{"formula": "Fe3TlSe3", "sg": "P6_3/m", "case": "ferromagnetic order", "xc": "optB86b-vdW", "remark": "doubtful: it includes the strain energy of another functional's geometry", "formation energy [eV per atom]": -0.28}
{"formula": "HfMo3N4", "sg": "P-3m1", "xc": "PBEsol", "formation energy [eV per atom]": -0.84}